First-principles data

Formula  Space group  Case  Method  Remark  Result
Cd3ZnSe3Te  No. 8  at 4.5 GPa  PBEsol  without LO-TO splitting  ω_max(Γ) 224 cm^-1
ScSbS2  P1  -  LDA  doubtful: it includes the strain energy of another functional's geometry  formation energy per atom -1.33 eV per atom
Na3ScP2O8  No. 12  -  PBEsol  -  atomic volume 11.8 Å3/atom
Hf2PdTe3Se3  R3  -  rVV10  -  formation energy per atom -0.73 eV per atom
SrZrTeO6  No. 149  -  PBEsol  -  bulk modulus B_0 92 GPa
In2Ga3BSb6  No. 25  -  optB88-vdW  -  formation energy per atom 0.05 eV per atom
hexagonal ZnTe  No. 186  +1.5% biaxial strain in the (10-10) plane, other dimensions held  optB88-vdW  -  strain energy 4.019 meV per atom; mean biaxial stress (tension positive) 1.432 GPa
VO  No. 166  -  WC  -  near-Fermi-level density of states (DOS, window half-width ≈ 0.2 eV) 0.713 states/eV per atom; ⟨v_F⟩ 4.523 10⁵ m/s
MgZnIn4O8  No. 216  -2.25% uniaxial strain along [111]  PBEsol  -  minimum optical phonon frequency ω_min at the Γ point (imaginary modes negative) 75.35 cm^-1; average lattice thermal conductivity at room temperature 17.16 W/mK; in-plane (⊥ c) lattice thermal conductivity at room temperature 17.25 W/mK; c-axis κ_lat at room temperature 17.00 W/mK; average κ_L at room temperature (isotopically pure) 17.27 W/mK
YScIn2N4  No. 10  -  mBEEF  doubtful  hole effective mass (harmonic mean over directions) 0.447 mₑ
Rb2AuH5  No. 107  -  r2SCAN  -  minimum optical phonon frequency ω_min at the Γ point (imaginary modes negative) 63.52 cm^-1; one-third of the trace of the high-frequency dielectric tensor 2.958; mean long-wavelength refractive index 1.720
Rb3KI4  No. 65  -2% biaxial strain in the (001) plane  r²SCANh  -  calculated minimum vertical band gap 5.017 eV